First-principles data

With DFT-PBEsol, we obtain for ordered PtGa₀.₂₅Al₀.₇₅ in P4/mmm a bulk modulus of 200 GPa.
Calculations on NaAlSbH in P6₃mc with r²SCAN+D3(BJ) yield a hole mass (harmonic mean over directions) of 0.285 m_e.